{"compound": "PbGeSi4", "space_group": "P3m1", "method": "HSE06", "remark": "doubtful", "calculated direct band gap [eV]": 0.227}
{"compound": "PbO2", "space_group": "C2/m", "system": "under 6 GPa pressure", "method": "r2SCAN", "remark": "doubtful: the gap is so narrow that the bands may be crossed or inverted", "calculated band gap [eV]": 0.02, "experiment": "PbO2 (β, P42/mnm) at ambient pressure: optical gap 1.7 eV"}
{"compound": "CaLaLiS3", "space_group": "C2/m", "system": "keeping the CaYLiS3 lattice", "method": "DD-r2SCANH+SOC", "calculated direct band gap [eV]": 2.946}
{"compound": "Ba3Cr2S6", "space_group": "I4/mmm", "method": "PBEsol", "transverse wave speed c_T in a polycrystalline solid [km/s]": 2.514, "Debye temperature from elastic constants [K]": 289.6}